Computed values

We ran DFT-PBEsol on the silver impurity at the asymmetric Σ9 CSL boundary on (111)/(-1-15), tilted about [1-10], in fcc Cu (one solute atom per 1.00 nm²) (remark: the same calculation in r2SCAN missed its lab check) and found that its ΔE$_{seg}$ for the most stable segregation site, bulk Cu substitutional reference (negative = attractive) is -0.43 eV.